First-principles data

1. clean InP(001)-(2×4) with surface heterodimers, neutral Be atom on In's site, A = 2.77 nm² per surface cell: RPBE//r²SCAN+rVV10 (remark: r2SCAN+rVV10 missed its lab check; includes a rearrangement of the surface) segregation energy from the sixth atomic layer to the second atomic layer (a fourfold site next to one cation) (negative if favourable) 0.19 eV